Simulation summary

yavapaiite-type ZrBaP2O8, S-for-O substitution (site 2 of 3), sublattice concentration 1/32 | HSE06 hybrid DFT | calculated widest gap near the Fermi level 5.194 eV | calculated gap between filled and empty levels 5.194 eV
chalcopyrite zinc tin arsenide | PBE0-1/3+SOC | calculated widest gap near the Fermi level 1.714 eV | calculated gap between filled and empty levels 1.714 eV; vs measured: band gap 0.73 eV (chalcopyrite, at Γ)
CuAgK2Te2 (P-6m2), Pb-for-Ag substitution, sublattice concentration 1/4 | r2SCAN meta-GGA (remark: doubtful: the moment doesn't fit the electron count, so bands are partly filled on this k-mesh) | calculated widest gap near the Fermi level 0.556 eV | calculated gap between filled and empty levels 0.000 eV
NaH2S2O4 (C2) | WC | calculated widest gap near the Fermi level 3.868 eV | calculated gap between filled and empty levels 3.868 eV